DFT results

HSE06 (relaxed in HSE06) predicts that interstitial H in amorphous In-Al-Zn-O with an In:Al:Zn atomic ratio of 3:1:2 (remark: a learned potential made the glass; not checked against measurements; the RPA puts such levels lower in energy) has a standard deviation over samples of the transition level (+1/-1, between each charge's most stable site, counting only the hydride at -1) of 0.07 eV.